Simulation summary

silicon monovacancy near the interface of HfO2 with the (001) face of silicon, 8.5 Å into the Si from interface 2, the lower (001) face of Si against HfO2, at a site bonded to 4 Si
functional: DFT-HSE06
remark: one site in one model; a nearby site is lower; a lower state of another sort isn't counted; this method missed its lab check
vertical charge transition level above the Si VBM (charge +1 → 0): 0.42 eV
structural relaxation energy after vertical charging, q = +1 to q = 0: 0.30 eV
offset ΔQ of the potential energy minima in the configuration coordinate diagram, +1/0: 6.5 amu^½ Å